{"compound": "(11-20) Ag2 As2 Ca1 Sr1 surface", "space_group": "P-3m1, no. 164", "system": "8.9 Å thick film", "method": "r²SCAN+rVV10", "surface energy γ [J m-2]": 1.0}
{"compound": "(100) As1 Ba1 F1 Mg1 surface", "space_group": "P4/nmm, no. 129", "system": "6.5 Å thick film", "method": "N12-SX", "computed bandgap [eV]": 1.5}
{"compound": "Al3 As1 In1 N3", "space_group": "Pm, no. 6", "method": "r²SCAN+SOC", "D(E) averaged from about 0.4 eV below to about 0.4 eV above EF [states/eV per atom]": 0.042}
{"compound": "C5 Nb2 Ti3", "space_group": "R-3m, no. 166", "system": "neutral missing Ti atom (v_Ti) (site 1 of 2), 40-atom supercell, referenced to the pure elements", "method": "HSE06", "remark": "doubtful: it includes the strain energy of another functional's geometry", "E_f [eV]": 8.4}
{"compound": "C1 N4 Nb1 Zr4", "space_group": "R-3m, no. 166", "method": "HSE12", "D(E) averaged from about 0.4 eV below to about 0.4 eV above EF [states/eV per atom]": 0.254}
{"compound": "Ir1 Rh2 Ti3", "space_group": "P4/mmm, no. 123", "system": "Ti-site vanadium (next to 8 Rh and 4 Ti), 1/12 substitution", "method": "HSE06", "remark": "doubtful: it includes the strain energy of another functional's geometry", "energy of substitution [eV]": 0.1}
{"compound": "(001) B3 Ta1 Ti1 surface", "space_group": "Cmcm, no. 63", "system": "10.7 Å thick film", "method": "HSE06", "D(E) averaged from about 0.2 eV below to about 0.2 eV above EF [states/eV per atom]": 0.244}
{"compound": "Mg3 Zr4", "space_group": "P63/m, no. 176", "system": "Mg-site Al (Al_Mg), 1/12 substitution", "method": "r2SCAN", "energy of substitution [eV]": -0.6}
{"compound": "CsNaPb2Br6", "space_group": "R3", "system": "neutral Na vacancy, 40-atom cell, from the pure elements", "method": "r2SCAN", "E_f [eV]": 3.9}
{"compound": "Bi1 Cu2 O2 Se2 Y1", "space_group": "P4mm, no. 99", "system": "Se-site P (P_Se) (site 1 of 2), 1/8 substitution", "method": "optB88-vdW", "remark": "doubtful: it includes the strain energy of another functional's geometry", "energy of substitution [eV]": 0.9}
{"compound": "Cr1 Mn1 Ti1 V1", "space_group": "F-43m, no. 216", "system": "neutral antisite Cr on the vanadium sublattice (Cr_V), 32-atom supercell, referenced to the pure elements", "method": "MACE-MPA-0 (machine-learned potential)", "E_f [eV]": 0.3}
{"compound": "Hf2MoPd", "space_group": "Fm-3m", "system": "(110) surface, 4.6 Å film", "method": "r²SCAN+D3(BJ)+SOC", "surface energy γ [J m-2]": 2.4}
{"compound": "(11-20) Al1 As2 In1 surface", "space_group": "P3m1, no. 156", "system": "12.4 Å thick film", "method": "PBEsol", "computed bandgap [eV]": 1.1}
{"compound": "Au1 Ba1 Sn1", "space_group": "P63/mmc, no. 194", "method": "r2SCAN", "E_form [eV/atom]": -0.8}
{"compound": "Ag2 Bi1 In5 Ni2", "space_group": "P3m1, no. 156", "method": "PBEsol", "remark": "without LO-TO splitting", "highest-frequency Γ mode without LO–TO splitting [cm^-1]": 178}
{"compound": "Fe2GaSi", "space_group": "P4/mmm", "system": "neutral Fe vacancy, 32-atom cell", "method": "r2SCAN", "remark": "doubtful", "D(E) averaged from about 0.4 eV below to about 0.4 eV above EF [states/eV per atom]": 0.389, "spin polarization near the Fermi level [%]": -20.10, "net μ_spin per cell [μB]": 4.089, "largest atomic spin magnetic moment [μB]": 1.903}
{"compound": "Al5 Co6 Ti1", "space_group": "Cmmm, no. 65", "method": "SOGGA", "D(E) averaged from about 0.4 eV below to about 0.4 eV above EF [states/eV per atom]": 0.611}
{"compound": "Pd3 Se2", "space_group": "R32, no. 155", "system": "neutral antisite Pd on the Se sublattice (Pd_Se), supercell size: 45 atoms, chemical potential limit: Pd-rich", "method": "r²SCAN+SOC", "remark": "doubtful: it includes the strain energy of another functional's geometry", "E_f [eV]": 1.9}
{"compound": "Ni1 Pd2 Te6", "space_group": "C2/m, no. 12", "method": "optB88-vdW", "D(E) averaged from about 0.2 eV below to about 0.2 eV above EF [states/eV per atom]": 0.509}
{"compound": "(10-10) Cu2 Ir1 Mg3 surface", "space_group": "P-3m1, no. 164", "system": "3.8 Å thick film", "method": "r²SCAN+SOC", "electron work function [eV]": 3.1}
{"compound": "UV2", "space_group": "Fd-3m", "system": "neutral V vacancy, 24-atom cell, V-rich", "method": "TM", "remark": "doubtful: the cell isn't fully relaxed", "E_f [eV]": -0.5}
{"compound": "Ge1 Si1", "space_group": "P-6m2, no. 187", "system": "Ge-site As (As_Ge) (site 1 of 3), 1/24 substitution", "method": "optB88-vdW", "remark": "doubtful: the moment doesn't fit the electron count, so bands are partly filled on this k-mesh", "net μ_spin per cell [μB]": 0.557, "largest atomic spin magnetic moment [μB]": 0.021}
{"compound": "Ba4 Bi1 Li4 Sb3", "space_group": "I4mm, no. 107", "method": "TPSSh", "computed bandgap [eV]": 0.7}
{"compound": "CaTiSb2", "space_group": "R-3m", "system": "Hf substituting for Ti, 25% Hf", "method": "PBEsol", "D(E) averaged from about 0.4 eV below to about 0.4 eV above EF [states/eV per atom]": 0.441}
{"compound": "(11-20) Ge4 Pd2 Pt1 surface", "space_group": "R-3m, no. 166", "system": "5.9 Å thick film", "method": "r2SCAN", "surface energy γ [J m-2]": 1.0}
{"compound": "V5Au", "space_group": "Cmmm", "method": "PBEsol", "D(E) averaged from about 0.2 eV below to about 0.2 eV above EF [states/eV per atom]": 0.942, "Voigt–Reuss–Hill shear modulus [GPa]": 76.23, "VRH Young's modulus [GPa]": 203.2, "ν (Hill average)": 0.333, "longitudinal wave speed cL in a polycrystal [km/s]": 5.744, "polycrystalline shear wave velocity [km/s]": 2.873}
{"compound": "Cd3 Hg3 S4 Te2", "space_group": "P3m1, no. 156", "system": "Te-site As (As_Te) (site 1 of 2), 1/6 substitution", "method": "PBEsol", "remark": "doubtful", "net μ_spin per cell [μB]": 0.106, "largest atomic spin magnetic moment [μB]": 0.021}
{"compound": "VSn2PtSe8", "space_group": "P2/m", "system": "N substituting for Se (next to 1 Pt and 2 Sn), 1 in 16", "method": "MACE-MPA-0 (machine-learned potential)", "remark": "doubtful: it includes the strain energy of another functional's geometry", "energy of substitution [eV]": 2.3}
{"compound": "Ge1 Sn1", "space_group": "R3m, no. 160", "system": "neutral Ge self-interstitial (Ge_i), periodic cell with 32 atoms", "method": "SOGGA", "D(E) averaged from about 0.4 eV below to about 0.4 eV above EF [states/eV per atom]": 0.182}
{"compound": "CoAsTe", "space_group": "P213", "method": "MACE-MPA-0 (machine-learned potential)", "remark": "without LO-TO splitting", "highest-frequency Γ mode without LO–TO splitting [cm^-1]": 233}
{"compound": "Co1 Rh1 Si2 Sr1", "space_group": "I-4m2, no. 119", "system": "Si-site Ni (Ni_Si), 1/10 substitution", "method": "r2SCAN", "D(E) averaged from about 0.4 eV below to about 0.4 eV above EF [states/eV per atom]": 0.490}
{"compound": "(001) Ag1 Cu3 In1 surface", "space_group": "P-1, no. 2", "system": "6.1 Å thick film", "method": "HSEsol", "computed bandgap [eV]": 0.0}